LDA run on orthorhombic antipolar ZrO2 (space group No. 61, Pbca) containing lutetium on 12.5% of its cation sites and charge-balancing oxygen vacancies on 3.12% of its O sites, no applied stress, one SQS realization with cell contents Zr28Lu4O62 (remark: not checked against measurements) finished: calculated VBM–CBM gap (counting any defect levels) = 3.70 eV
HSE06-D3(BJ)//r2SCAN+rVV10 with a CCSD(T) cluster correction run on amorphous Si3N4 with 4.3 NH2 and 4.3 NH per nm², etch step (*N)3Si(NH2) + HF(g) → (*N)2SiF(NH2) + *NH (HF breaking the Si-N back bond), at the Si that starts bonded to N at 1.72, N at 1.75, N at 1.77 and N at 1.77 Å, whose 1.77 Å bond breaks, 1.16 nm² cell (remark: not checked against measurements; its edge-sharing tetrahedra may be unusually reactive; one patch of a glass that a learned potential made; one site of one small amorphous model; the surface is metastable, as it has a lower form) finished: energy change on forming the product from the separated reactants = -1.10 eV